{"compound": "TiUNaO₅", "space_group": "C2/c, No. 15", "method": "r2SCAN+U", "energy of formation [eV/atom]": -3.15}
{"compound": "BiGeF₅", "space_group": "P1, No. 1", "method": "DFT-r2SCAN", "volume [Å³/atom]": 16.1}
{"compound": "Cs2SrCdSb2", "space_group": "Pmc21", "method": "r2SCAN+rVV10", "electron mass (along a) [m_e]": 0.15, "electron mass (along c) [m_e]": 0.46, "electron mass (along b) [m_e]": 0.67}
{"compound": "IrSnBiO₆", "space_group": "P3̄1c, No. 163", "method": "DFT-r2SCAN", "bulk over shear modulus": 2.40, "longitudinal sound speed [km/s]": 4.98, "transverse sound speed [km/s]": 2.58, "mean sound speed [km/s]": 2.89, "Debye temperature [K]": 362, "minimum lattice thermal conductivity [W/(m K)]": 1.0}